Calculated properties

According to hybrid DFT (HSE06), a B-site vacancy in hexagonal BN (at the measured lattice, charge 0, spin 1/2, about C2v symmetry, nucleus: B with 3 N at 1.41 to 1.45 Å, 1.41 Å from the atom with the most spin, mean of 2 alike) (remark: may be spin-contaminated) has a quadrupole coupling eQVzz/h of ¹¹B of 3.46 MHz, a field-gradient asymmetry η of 0.20, a net spin on the atom (in its Voronoi cell) of 0.005 electrons, a net s spin on the atom (in its PAW sphere) of -0.002 electrons and a net p spin on the atom (in its PAW sphere) of -0.002 electrons.